Calculated properties

1. Ni2CoSi6 (space group Immm, orthorhombic): LDA volume per atom 12 Å3/atom
2. YSc2AlN4 (space group R3m): SevenNet-l3i5 (machine-learned potential) heat of formation -1.6 eV per atom
3. AlFeLa2O6 (space group I4/m, tetragonal), (110)-plane biaxial strain: +3%: PBE (remark: doubtful: the cells may be in different spin or electronic states, so their differences needn't come from the stated change) largest atomic spin magnetic moment 3.972 μ_B, strain energy per atom -41.97 meV per atom, average in-plane stress (tensile positive) 5.865 GPa
4. Sn3GeO8 (space group C2/m, monoclinic): GLLB-SC computed electronic band gap 2.5 eV